Computed values

| compound | case | measured | theory | minimum direct gap from r²SCAN-based G₀W₀ [eV] | direct QP gap minus fundamental QP gap (G_0W_0 from r2SCAN) [eV] |
|---|---|---|---|---|---|
| cubic Ca2Sn | start: r²SCAN | Ca2Sn (Pnma): band gap = 0.9 eV (298 K) | G0W0 from r2SCAN | 1.53 | 0.22 |